DFT results

- Zr2Ta3 (space group #166), neutral Zr vacancy, 35-atom cell, Zr-rich: PET-OMat-S (machine-learned potential) formation energy 0.03 eV
- SiSn (space group F-43m), neutral Sn vacancy, 32-atom cell, Si-rich: PW91 (remark: doubtful: it includes the strain energy of another functional's geometry) formation energy 3.08 eV
- WTiSiGe (space group Pmm2), neutral Ge-on-W antisite, 32-atom cell, from the pure elements: r2SCAN+rVV10 (remark: doubtful: it includes the strain energy of another functional's geometry) formation energy 1.09 eV
- rock-salt InN, neutral N vacancy, 32-atom cell, N-rich: DFT-r2SCAN (remark: doubtful) formation energy 2.17 eV
- Hf2S2SeTe (space group #156), neutral Li interstitial defect, 24-atom cell, from the pure elements: rVV10 formation energy -1.23 eV
- TaNbN (space group #156), neutral N vacancy, 27-atom cell, from the pure elements: RPBE (remark: doubtful: it includes the strain energy of another functional's geometry) formation energy 2.48 eV
- Al2AsPO8 (space group #16), neutral O vacancy (next to 1 Al and 1 As), 24-atom cell, from the pure elements: DFT-r2SCAN (remark: doubtful: it includes the strain energy of another functional's geometry) formation energy 0.31 eV
- Mg3ZnO4 (space group #65), neutral Zn vacancy, under -1% of biaxial strain in the (001) plane ({110} on the underlying cubic axes), 32-atom cell, from the pure elements: SevenNet-l3i5 (machine-learned potential) formation energy 4.42 eV
- C3Si3N8 (space group #6), neutral Si-on-C antisite defect (site 1 of 3), 42-atom cell, from the pure elements: PBE+D3(BJ) (remark: doubtful: it includes the strain energy of another functional's geometry) formation energy -4.03 eV
- anatase HfO2 (space group #141), neutral Hf vacancy, 30-atom cell, O-rich: MACE-MPA-0 (machine-learned potential) formation energy 5.21 eV
- TaSTe (space group #119), neutral Ta self-interstitial, 24-atom cell, from the pure elements: DFT-PBE formation energy -0.64 eV
- α-Si3N4 (space group #159), neutral Si vacancy (site 2 of 2), 28-atom cell, N-rich: DFT-PBE formation energy 8.76 eV